DFT results

calcite lutetium borate (R-3c); HSE06 with spin-orbit coupling where it matters, over all directions; average electron effective mass: 0.48 m₀
Ba2WO5 (Pnma); r2SCAN; average electron effective mass: 1.58 m₀
Bi2Al4O9 (Pbam); HSE06 with spin-orbit coupling where it matters, over all directions; average electron effective mass: 0.66 m₀
hexagonal gadolinium indate, carriers: electrons; HSE06 with spin-orbit coupling where it matters, over all directions (remark: without spin-orbit coupling); average electron effective mass: 0.39 m₀